[SCAN+rVV10] Ag12InSn2 (I4/m) (remark: doubtful: it includes the strain energy of another functional's geometry): energy of mixing from Ag4In and Ag4Sn in the I4/m structure = -1.734 meV/atom